DFT results

PBE0-D3(BJ)//ωB97X-D3(BJ) gives the HfF(NH2)⁺ + F + 2e⁻ channel in electron ionization of gaseous HfF2(NH2) (remark: not checked against measurements) a thermodynamic threshold energy at 0 K of 13.51 eV.

r2SCAN-D4//ωB97X-D3(BJ) gives fragmentation of a free PbS molecule into atomic lead and the S⁻ anion upon electron capture (remark: not checked against measurements; an atom's spin-orbit lowering may be too small) a thermodynamic threshold energy at 0 K of 1.74 eV.

B2GP-PLYP-D3(BJ)//ωB97X-D3(BJ) predicts that the gas-phase dissociative ionization e⁻ + tmeda → CH3NCH2CH2N(CH3)2⁺ (rearranged) + CH3 + 2 e⁻ (parent molecule: tetramethylethylenediamine) (remark: this method's mean absolute error is over its lab check's limit) has a thermodynamic threshold energy at 0 K of 7.97 eV.

r2SCAN-D4//ωB97X-D3(BJ) predicts that the gas-phase dissociative ionization e⁻ + InCl(PH3) → InCl + PH3⁺ + 2 e⁻ (remark: not checked against measurements) has a thermodynamic threshold energy at 0 K of 9.88 eV.

CCSD(T)//ωB97X-D3(BJ) predicts that the gas-phase EI fragmentation pathway WOBr + e⁻ → WO + Br⁺ + 2e⁻ (remark: not checked against measurements; some of this molecule's thresholds have a large triples correction; a ground state's spin is unsure) has a thermodynamic threshold energy at 0 K of 15.40 eV.

CCSD(T)//ωB97X-D3(BJ) gives the gas-phase dissociative ionization e⁻ + InF → In + F⁺ + 2 e⁻ (remark: not checked against measurements) a thermodynamic threshold energy at 0 K of 22.70 eV.

PBE0-D3(BJ)//ωB97X-D3(BJ) predicts that the gas-phase ion-pair formation e⁻ + Mg(NH2)(OtBu) → Mg(NH2)⁻ + OtBu⁺ (rearranged) + e⁻ (remark: not checked against measurements) has a thermodynamic threshold energy at 0 K of 8.83 eV.

r2SCAN-D4//ωB97X-D3(BJ) predicts that the gas-phase dipolar dissociation e⁻ + W(C6H6)(CO)2 → W(C6H6)(CO)⁻ + CO⁺ + e⁻ (remark: not checked against measurements; a ground state's spin is unsure) has a thermodynamic threshold energy at 0 K of 15.48 eV.

r2SCAN-D4//ωB97X-D3(BJ) predicts that the gas-phase EI fragmentation pathway SnH2(NH2)2 + e⁻ → SnH(NH2)2 + H⁺ + 2e⁻ (remark: not checked against measurements) has a thermodynamic threshold energy at 0 K of 16.45 eV.

PBE0-D3(BJ)//ωB97X-D3(BJ) gives the gas-phase dissociative ionization e⁻ + BCl3(thf) → BCl3⁺ + THF + 2 e⁻ (thf: tetrahydrofuran) (remark: not checked against measurements) a thermodynamic threshold energy at 0 K of 11.94 eV.

CCSD(T)//ωB97X-D3(BJ) predicts that the gas-phase dissociative electron attachment e⁻ + MgEt(OH) → Mg(OH)⁻ + C2H5 (remark: not checked against measurements) has a thermodynamic threshold energy at 0 K of 1.29 eV.

B2GP-PLYP-D3(BJ)//ωB97X-D3(BJ) predicts that dissociative electron capture by gaseous TeBr4 to give TeBr3 + Br⁻ (remark: not checked against measurements) has a thermodynamic threshold energy at 0 K of -1.41 eV.